Simulation summary

Formula & Symmetry & System & Functional & Result \\
\hline
O3-NaTiS2 & R-3m & neutral Ti vacancy, 28-atom cell, from the pure elements & PET-MAD-S 1.6 (machine-learned potential) & E_f 3.03 eV \\
Al6GaP3As4 & C2/m, #12 & Zn on the Al site (next to 5 As and 1 P), 1/18 substitution & GGA-PBEsol & energy of substitution 0.69 eV \\